Compound; Symmetry; Case; Functional; Remark; net magnetization [μB/atom]
Mg2VI6; C2/m, #12; ultrathin sheet, number of layers: 2; HSE06+D3(BJ); -; 0.33
(001)-oriented FePdSb4 surface; P21/c, #14; 6.4 Å thick; optB88-vdW; -; 0.20
MnCo2Pd3Ni9; Cm, #8; -; PBEsol; -; 0.86
CoNiCu3; R3m; -; r²SCAN; -; 0.43
(10-10)-oriented Fe2Mo surface; P63/mmc, #194; 4.0 Å thick; HSEsol; -; 2.00
CsCrSe2; R3m, #160; -; r2SCAN+rVV10; -; 0.75
Rb3CrH6; Fm-3m; -; r2SCAN+rVV10; -; 0.30
(11-20)-oriented Mn2IrN surface; P-6m2, #187; 6.6 Å thick; HSEsol; -; 2.17
(10-10)-oriented La3MnGa3Ge2 surface; P-62m, #189; 12.4 Å thick; HSE06; not the ground state; 0.42
YCo2P2; P4/nmm, #129; -; HSE06; -; 0.19
Sc2MnNiO6; P21/c; (010) surface, 8.0 Å film; r2SCAN+rVV10; not the ground state; 0.50
V2S3; R-3c; (11-20) surface, 8.4 Å film; HSE06; -; 0.80
MnCuGa; P-6m2, #187; -; PBEsol; -; 0.95
K2NaCuF6; Fm-3m; -; HSE06; not the ground state; 0.20
(001)-oriented TmAu2 surface; I4/mmm, #139; 4.5 Å thick; PBEsol; -; 0.44
(100)-oriented Nb2Fe surface; I4/mmm, #139; 7.8 Å thick; r²SCAN; -; 0.62